Calculated properties

r2SCAN meta-GGA run on Y4Al2O9 in P21/c, (001) surface, ending in half a plane of O over O, Y, Y, O, O, Al, AlO3, Y, Y, O, O, O, O, Y, Y, AlO3, Al, O, O, Y, Y, O and 2 O finished: occupied surface-state energy referenced to the valence band top = 0.37 eV, E_CBM − E_SS (lowest unoccupied surface state) = 1.05 eV, isotropic surface stress f (tensile positive) = 1.3 N/m
r2SCAN meta-GGA run on tetragonal AgMg2AlS4(101) in I-42m, top layer half a plane of Ag, then S finished: occupied surface-state energy referenced to the valence band top = 0.37 eV, isotropic surface stress f (tensile positive) = -0.2 N/m